| Formula | Symmetry | System | Method | Lowest optical phonon at the zone centre (negative if imaginary) [cm⁻¹] |
|---|---|---|---|---|
| InSeH | P1̄ | lattice parameters set to AuSeH values | rVV10 | -300.9 |
| Si3CSn2 | Imm2 | -1.5% biaxial strain in the (100) plane | PBEsol | 53.14 |
| InGa2Al2Sb5 | I-4m2 | - | PBEsol | 36.61 |
| KNaBa₂Br₆ | R3 | - | MACE-MPA-0+D3(BJ) (machine-learned potential) | 40.39 |
| Al₄NP₂As | Cm | - | PBEsol | 88.16 |
| NbAsP | C2/m | shear strain of +1.2% between the [001] and [010] directions | N12 | 146.8 |
| V6NiPt | Pm-3 | - | PET-OMat-S (machine-learned potential) | 130.0 |
| CsRbK2I4 | P2/m | - | WC | 25.83 |